Interstitial Fe (Fe<sub>i</sub>) in 4H-carborundum (4H, charge state -1, S = 1/2, approximately C1 symmetry) was studied in PBEsol on HSE06 geometries, where its summed spin population Σρ(C) equals 0.25 electrons, its summed spin population Σρ(Fe) equals 0.67 electrons and its summed spin population Σρ(Si) equals 0.08 electrons.